Computed values

| Compound | Space group | Case | Method | Workfunction [eV] |
|---|---|---|---|---|
| layered LiTiO2 | R-3m, #166 | (11-20) face, 7.2 Å thick layer | DFT (LDA) | 2.7 |
| Hf5ZrN6 | C2/m, #12 | (100) face, 4.8 Å thick layer | DFT-r2SCAN | 3.7 |
| 1T-PtSe2 | P-3m1, #164 | two-dimensional structure, 4-layer | PBE+D3(BJ) | 4.8 |
| TaNbC2 | P-6m2, #187 | (11-20) face, 5.6 Å thick layer | DFT-PBE | 3.8 |